Calculated properties

With rev-vdW-DF2, we obtain for the elementary reaction CHOH* → CH* + OH* on the Sc–Si termination of ScSi(010) (indices for a cell with c < a < b) (remark: not checked against measurements) a ΔEr (each adsorbed species calculated separately) of -2.11 eV.

With HISS, we obtain for Ti on Si's site next to a vacancy of N in beta-Si3N4 in P63/m (on the N site with 3 Si neighbours at a mean 1.74 Å, net spin 0 μB at charge -1 and 1 μB at charge -2, in a metastable form at charge -1) (remark: such values missed their lab check) a classical (Franck-Condon) emission energy for radiative electron capture at charge -1 of 1.88 eV, a vertical absorption energy for exciting an electron from the defect at charge -2 to the conduction band of 3.14 eV, an Eem for hole capture at q = -2 (vertical, if radiative) of 3.48 eV and a vertical photoionisation energy for hole release from charge state -1 of 4.75 eV.

Calculations on (In, F) co-substituted perovskite SrZrO3 (1 In on Zr sites and 1 F on O sites per 8 formula units) (minimum-energy configuration among those examined, symmetry P1, at zero applied stress) with PBEsol (remark: not checked against measurements) yield a frequency of the lowest optical mode at Γ in the 40-atom cell without LO-TO splitting of 73 cm^-1 and a maximum zone-center optical frequency ω_max for the 40-atom cell excluding LO-TO splitting of 768 cm^-1.

Calculations on a copper adatom on aluminum (111) with transition-state theory on RPBE with r2SCAN+rVV10's prefactor (remark: the same calculation in r2SCAN+rVV10 missed its lab check on barriers; the prefactor is assumed, and may be tenfold off) yield a kex per path, adatom ↔ surface atom (T = 25 °C) of 31000 s⁻¹, a kex per path, adatom ↔ surface atom (T = 100 °C) of 1.2e+06 s⁻¹, a kex per path, adatom ↔ surface atom (T = 250 °C) of 7.9e+07 s⁻¹ and a kex per path, adatom ↔ surface atom (T = 400 °C) of 8e+08 s⁻¹.

With HSE06+D3(BJ), we obtain for an O vacancy near the interface of amorphous SiO2 on single-layer MoS2 (layer: amorphous SiO2, distance from interface 1: 5.1 Å, bonded atoms: 2 Si) (remark: one site in one model; shallow levels aren't counted) a most stable charge state for EF at the valence band maximum of monolayer MoS2 of 2 e and an energetically most favourable defect charge with the Fermi level at the CB edge of a single MoS2 layer of 0.00 e.

With r2SCAN+rVV10, we obtain for the band of the in-plane vibration of H bonded to three Ru (2 modes per cell) at the reacting site after the step Me* → CH2* + H* (earlier: Me is adsorbed alone) on clean (0001) surface of ruthenium (1.0 nm² surface cell) (remark: not checked against measurements; the product may have lower forms) a per-cell infrared absorption intensity for light polarized normal to the surface of 0.1 km/mol.

With r2SCAN+rVV10, we obtain for Sn_6 cluster on the clean RuO2(110) surface (most stable structure located, not reacted with the substrate) (remark: this method missed its lab check; a larger cell may hold a lower, longer shape; the slab's magnetism may be an artefact; the flat form isn't level) an Eb/n relative to isolated adatoms (positive = attractive) of -0.30 eV, a detachment energy of one atom to an isolated adatom of -0.55 eV, a mean adsorption energy per atom relative to free atoms (positive = exothermic) of 3.94 eV and a ΔE of fission into supported clusters of size 3 and 3 of -0.34 eV.

With PBEsol, we obtain for the band of the O-H stretch of hydrogen-bonded OH bonded to two Zr (one mode per cell) at the reacting site after the step O-H* + HfCl4 → O-HfCl3* + HCl on OH-terminated monoclinic ZrO2(001) (7.5 bridging OH nm⁻²) (1.1 nm² surface cell) (remark: such values missed their lab check in r2SCAN+rVV10; the product may have lower forms) a band position (harmonic approximation) of 2826 cm^-1.

With r2SCAN with a full core hole, we obtain for an O atom (neighbours Ga at 1.86 Å (which has 4 O), In at 2.23 Å (5 O), In at 2.26 Å (6 O), In at 2.59 Å (6 O); 2.4 Å from the defect) at an O vacancy (charge +2; the missing O was bonded to 3 In and 1 Ga; nearest metals In at 1.9 Å, In at 2.2 Å, Ga at 2.4 Å, In at 2.6 Å and In at 3.3 Å) in amorphous In-Ga oxide (In:Ga = 3:1) (remark: such values missed their lab check; a learned potential made the glass) a defect-induced shift of the same atom's O K-edge onset of -0.42 eV and a shift in the center of gravity of the O K-edge absorption relative to the same atom without the defect of -0.66 eV.

With RPBE on rescaled r2SCAN geometries, we obtain for I bound to the Si vacancy in Si1 Ti1 in Pnma (I with 7 Ti and 3 Si neighbors) (remark: not checked against measurements; the lowest interstitial has a host atom off its site, which may take a high barrier to reach; in the undisturbed crystal it would dissolve less, bind to vacancies much more strongly and perhaps move faster; the small cell strains the interstitial, raising its energy) a ZPE-uncorrected E_bind(I_i–vacancy) with attraction taken as positive of 6.02 eV and an I–vacancy binding energy (relative to interstitial I, positive for attraction, with r2SCAN ZPE correction) of 6.02 eV.

Calculations on SiMe3(NHSiMe3) adsorbed on GaN(0001), with OH on three in four of the top Ga atoms and H2O on the rest (coverage 0.95 per nm², intact) with r2SCAN+rVV10 (remark: the slab has an unscreened polarization field; the surface is metastable, as it has a lower form) yield a minimum H-bond length, adsorbate N-H···O (H···acceptor distance) of 2.25 Å.

Calculations on the reaction AlH(CH3)2* → AlH(CH3)* + CH3* on Al-terminated Al3Ti(110) precovered with 3.6 N(CH3)2 per nm² (1.4 nm² cell) with harmonic transition-state theory on r2SCAN+rVV10//rev-vdW-DF2 (remark: the same calculation in rev-vdW-DF2 missed its lab check on clean surfaces' barriers; the layer rearranges into a higher form than its reference, and a lower one may exist; an adsorbed state may be short-lived; it may split as it lands; the saddle has no imaginary mode on a rigid slab) yield a log10 of the forward rate coefficient in s⁻¹ at 200 °C of 12.4, a log10 of the forward rate coefficient in s⁻¹ at 300 °C of 12.3 and a log10 of the forward rate coefficient in s⁻¹ at 400 °C of 12.3.